Calculated properties

r²SCAN+rVV10 gives a shorted capacitor of polar (Pca21) Hf0.5Zr0.5O2 (001) between RhAl(110) electrodes (8 cation planes thick, ordered alloy, CsCl-type RhAl strained to fit the film, abrupt single-domain model, polarization counted from cubic fluorite) (remark: not checked against measurements) a lower principal strain of the electrode to fit the film (positive if tensile) of 1.8 % and a higher principal strain of the electrode to fit the film (positive if tensile) of 3.6 %.
r²SCAN+rVV10 gives wurtzite GaN(0001) sandwiched between short-circuited N-terminated WN(0001) electrodes (thickness = 8 cation planes, misfit strain applied to the NiAs-type WN electrodes, abrupt interfaces and a single domain assumed) (remark: not checked against measurements) a lower principal strain of the electrode to fit the film (positive if tensile) of -2.5 % and a higher principal strain of the electrode to fit the film (positive if tensile) of -2.5 %.
r²SCAN+rVV10 gives a shorted capacitor of monoclinic (P21/c) Hf0.5Zr0.5O2 (001) between Si-ended CoSi2(001) electrodes (8 cation planes thick, ordered alloy, clamped to the polar phase's lattice, twofold axis a along the polar phase's long axis, fluorite-type CoSi2 strained to fit the film, abrupt single-domain model) (remark: not checked against measurements) a lower principal strain of the electrode to fit the film (positive if tensile) of -5.1 % and a higher principal strain of the electrode to fit the film (positive if tensile) of -1.2 %.
r²SCAN+rVV10 gives a (001)-oriented ferroelectric KNbO3 film (P4mm) sandwiched between short-circuited VN(001) electrodes (17 cation planes thick, ending in NbO2, rock-salt VN strained to fit the film, abrupt single-domain model) (remark: not checked against measurements) a lower principal strain of the electrode to fit the film (positive if tensile) of -3.1 % and a higher principal strain of the electrode to fit the film (positive if tensile) of -3.1 %.
r²SCAN+rVV10 gives a shorted capacitor of wurtzite Al0.67Sc0.33N (0001) between Pt(111) electrodes (6 cation planes thick, ordered alloy with zigzag chains of the rarer cation, fcc Pt strained to fit the film, abrupt single-domain model) (remark: not checked against measurements) a lower principal strain of the electrode to fit the film (positive if tensile) of 1.3 % and a higher principal strain of the electrode to fit the film (positive if tensile) of 1.8 %.
r²SCAN+rVV10 predicts that a shorted KNbO3 FeCAP (P4mm phase, (001) orientation) with VO2-terminated SrVO3(001) on both sides (film: 17 cation layers, termination: KO, electrodes: SrVO3 (cubic perovskite) strained to the film, model: abrupt single-domain) (remark: not checked against measurements) has a lower principal strain of the electrode to fit the film (positive if tensile) of 3.9 % and a higher principal strain of the electrode to fit the film (positive if tensile) of 3.9 %.
r²SCAN+rVV10 predicts that a Pca21 ZrO2(001) capacitor with VO2-terminated SrVO3(001) electrodes under short-circuit boundary conditions (8 cation planes thick, cubic perovskite SrVO3 strained to fit the film, abrupt single-domain model, polarization counted from cubic fluorite) (remark: not checked against measurements) has a lower principal strain of the electrode to fit the film (positive if tensile) of -6.3 % and a higher principal strain of the electrode to fit the film (positive if tensile) of -2.5 %.
r²SCAN+rVV10 predicts that the Al(001)/wz-Al0.67Sc0.33N(0001)/Al(001) heterostructure under short-circuit conditions (8 cation layers, ordered zigzag chains of the minority cation, mismatch taken up by straining the fcc Al, abrupt interfaces, no domain walls) (remark: not checked against measurements) has a lower principal strain of the electrode to fit the film (positive if tensile) of 0.0 % and a higher principal strain of the electrode to fit the film (positive if tensile) of 4.5 %.
r²SCAN+rVV10 predicts that a shorted capacitor of wurtzite GaN (0001) between N-ended TiN(111) electrodes (8 cation planes thick, rock-salt TiN strained to fit the film, abrupt single-domain model) (remark: not checked against measurements) has a lower principal strain of the electrode to fit the film (positive if tensile) of 6.6 % and a higher principal strain of the electrode to fit the film (positive if tensile) of 6.6 %.
r²SCAN+rVV10 gives a wurtzite-phase AlN(0001) film with top and bottom IrAl(110) electrodes shorted together (thickness = 8 cation planes, misfit strain applied to the CsCl-type IrAl electrodes, abrupt interfaces and a single domain assumed) (remark: not checked against measurements) a lower principal strain of the electrode to fit the film (positive if tensile) of 3.7 % and a higher principal strain of the electrode to fit the film (positive if tensile) of 5.8 %.
r²SCAN+rVV10 predicts that a short-circuited Pd(001)/PbTiO3(001)/Pd(001) capacitor with a tetragonal P4mm film (17 cation planes thick, ending in PbO, fcc Pd strained to fit the film, abrupt single-domain model) (remark: not checked against measurements) has a lower principal strain of the electrode to fit the film (positive if tensile) of -0.5 % and a higher principal strain of the electrode to fit the film (positive if tensile) of -0.5 %.
r²SCAN+rVV10 gives wurtzite Al0.67Sc0.33N(0001) sandwiched between short-circuited B-terminated ZrB2(0001) electrodes (monodomain layer 8 cation planes thick, lower-fraction cation ordered into zigzag chains, abrupt junctions, ZrB2 (AlB2 prototype) strained to be commensurate with the layer) (remark: not checked against measurements) a lower principal strain of the electrode to fit the film (positive if tensile) of 2.8 % and a higher principal strain of the electrode to fit the film (positive if tensile) of 3.3 %.